Computed values

Ca1 Co4 Ge4 La1 (space group P4/mmm), (101) slab, 3.7 Å film by PBEsol => workfunction 4.59 eV
La1 Pd9 Y2 (space group P4/mmm), V_Pd⁰ defect (site 1 of 4), 24-atom cell by r2SCAN => mean outward relaxation of the nearest neighbours around the defect -0.001 angstrom, largest host-atom relaxation distance 0.034 angstrom
Eu1 Ge2 Rh2 (space group I4/mmm), (100) slab, 8.2 Å film by HSE06 => density of states N(E) averaged over approximately EF ± 0.2 eV 0.322 states/eV per atom, spin polarisation in the vicinity of the Fermi level 11.35 %, maximum site-projected spin moment 6.994 μB
ferropseudobrookite (FeTi2O5), (001) slab, 15.0 Å film by HSE06 => computed energy gap 2.00 eV
Ag1 Gd2 Zn1 (space group P4/mmm), (110) slab, 5.1 Å film by PBEsol+U+SOC (remark: doubtful: it includes the strain energy of another functional's geometry) => E_surf 1.11 J/m2
Bi1 Na3 Sb2 Sr3 (space group P-62m), (10-10) slab, 7.1 Å film by r2SCAN+D4 => computed energy gap 0.58 eV
Er1 Ru2 Sn1 (space group I4/mmm) by PBEsol => density of states N(E) averaged over approximately EF ± 0.4 eV 1.876 states/eV per atom, spin polarisation in the vicinity of the Fermi level -67.16 %, maximum site-projected spin moment 2.783 μB
In2 Pt1 Y6 (space group P-62m), Pb_In defect, 1 in 6 by mBEEF => substitutional energy -0.40 eV
Al3 Ga2 Zr1 (space group C2/c), (001) slab, 3.9 Å film by r2SCAN+SOC => workfunction 4.49 eV
Gd1 O2 (space group C2/m), S_O defect (4-fold site), 1 in 16 by HSE06 => computed largest energy gap near the Fermi level 4.715 eV, computed energy separation between the highest filled and lowest empty states 4.715 eV, total magnetization of the cell 56 μB, maximum site-projected spin moment 6.948 μB
Ba8 O1 S7 (space group P-3m1) by PBEsol => E_f -2.11 eV atom⁻¹
Br2 Cl1 In1 Sr1 (space group P2_1/m) by r2SCAN+SOC => E_f -1.93 eV atom⁻¹
Al1 Co2 Si1 (space group Fm-3m) by PET-OMat-S (machine-learned potential) => atomic volume 11.1 A^3/atom
Ir2Rh (space group I41/amd), (001) surface, 5.7 Å film by r2SCAN => mean NN distance 2.639 angstrom, height difference between the highest and lowest nuclei in the film 3.688 angstrom, minimum nearest-neighbour distance 2.629 angstrom
Br1 Cs1 Hg1 I2 (space group P2_1/m) by PBEsol => computed energy gap 1.94 eV
Co2 Fe3 Mn1 (space group Cmmm), (010) slab, 6.0 Å film by PBEsol+SOC => magnetic moment per atom 2.02 μ_B/atom